Task: estimate the r2SCAN+rVV10 shifted to the HSE06 gap result for Bi₂CrSe₆Tl₃ in C2/m, no. 12.
Answer: calculated blueshift of the absorption onset from the bandgap 0.57 eV, direct-transition absorption onset at α = 10 × 10⁴ cm⁻¹ 1.70 eV, direct absorption coefficient at 589 nm 17 per μm and photovoltaic efficiency limit of a 0.5 μm film from direct optical transitions 13.4 %

Q: What does r2SCAN shifted to the HSE06 gap give for AgPtF6 in C2/c?
A: The calculated blueshift of the absorption onset from the bandgap is 0.06 eV, the direct-transition absorption onset at α = 10 × 10⁴ cm⁻¹ is 1.72 eV and the photovoltaic efficiency limit of a 0.5 μm film from direct optical transitions is 28.7 %.

Task: estimate the r2SCAN+rVV10 shifted to the HSE06 gap result for CdCuS₂Tl in P2/c, no. 13.
Answer: calculated blueshift of the absorption onset from the bandgap 0.60 eV, direct-transition absorption onset at α = 10 × 10⁴ cm⁻¹ 2.93 eV, direct absorption coefficient at 589 nm 0.00 per μm and photovoltaic efficiency limit of a 0.5 μm film from direct optical transitions 7.7 %

Q: What does r2SCAN shifted to the HSE06 gap give for AcIrO₆Pd in P3̄1c, no. 163?
A: The calculated blueshift of the absorption onset from the bandgap is 0.10 eV, the direct-transition absorption onset at α = 10 × 10⁴ cm⁻¹ is 1.72 eV, the direct absorption coefficient at 589 nm is 3.1 per μm and the photovoltaic efficiency limit of a 0.5 μm film from direct optical transitions is 19.7 %.

Task: estimate the r2SCAN+U+rVV10 shifted to the HSE06 gap result for CsPb2TiCl8 in P-1.
Answer: calculated blueshift of the absorption onset from the bandgap 1.51 eV, direct-transition absorption onset at α = 10 × 10⁴ cm⁻¹ 4.89 eV, direct absorption coefficient at 589 nm 0.00 per μm and photovoltaic efficiency limit of a 0.5 μm film from direct optical transitions 0.3 %

Q: What does r2SCAN shifted to the HSE06 gap give for Na3NbF7 in Cm?
A: The calculated blueshift of the absorption onset from the bandgap is 0.07 eV, the direct-transition absorption onset at α = 10 × 10⁴ cm⁻¹ is 8.09 eV, the direct absorption coefficient at 589 nm is 0.00 per μm and the photovoltaic efficiency limit of a 0.5 μm film from direct optical transitions is 1.9 %.

Task: estimate the r2SCAN+rVV10 shifted to the HSE06 gap result for CaPaRb₂Te₄ in P2/m, no. 10.
Answer: calculated blueshift of the absorption onset from the bandgap 1.15 eV, direct-transition absorption onset at α = 10 × 10⁴ cm⁻¹ 3.74 eV, direct absorption coefficient at 589 nm 0.21 per μm and photovoltaic efficiency limit of a 0.5 μm film from direct optical transitions 8.7 %

Task: estimate the r2SCAN shifted to the HSE06 gap + spin-orbit coupling result for BeCd₄Te₅ in I4̄, no. 82.
Answer: calculated blueshift of the absorption onset from the bandgap 0.13 eV, direct-transition absorption onset at α = 10 × 10⁴ cm⁻¹ 2.97 eV, direct absorption coefficient at 589 nm 3.0 per μm and photovoltaic efficiency limit of a 0.5 μm film from direct optical transitions 24.7 %

Task: estimate the r2SCAN+rVV10 shifted to the HSE06 gap result for Mg₂NpRb₃Se₆ in C2/m, no. 12.
Answer: calculated blueshift of the absorption onset from the bandgap 0.32 eV, direct-transition absorption onset at α = 10 × 10⁴ cm⁻¹ 2.01 eV, direct absorption coefficient at 589 nm 17 per μm and photovoltaic efficiency limit of a 0.5 μm film from direct optical transitions 23.3 %

Task: estimate the r2SCAN shifted to the HSE06 gap result for CuF₆Ru in P1̄, no. 2.
Answer: calculated blueshift of the absorption onset from the bandgap 0.03 eV, direct-transition absorption onset at α = 10 × 10⁴ cm⁻¹ 2.60 eV, direct absorption coefficient at 589 nm 0.00 per μm and photovoltaic efficiency limit of a 0.5 μm film from direct optical transitions 11.4 %

Task: estimate the r2SCAN shifted to the HSE06 gap result for CuLiO₂ in C2/m, no. 12.
Answer: calculated blueshift of the absorption onset from the bandgap 0.50 eV, direct-transition absorption onset at α = 10 × 10⁴ cm⁻¹ 3.18 eV, direct absorption coefficient at 589 nm 0.00 per μm and photovoltaic efficiency limit of a 0.5 μm film from direct optical transitions 5.2 %

Q: What does r2SCAN shifted to the HSE06 gap give for Cu₂Li₂O₆Po in C2/m, no. 12?
A: The calculated blueshift of the absorption onset from the bandgap is 0.16 eV, the direct-transition absorption onset at α = 10 × 10⁴ cm⁻¹ is 3.08 eV, the direct absorption coefficient at 589 nm is 0.00 per μm and the photovoltaic efficiency limit of a 0.5 μm film from direct optical transitions is 12.9 %.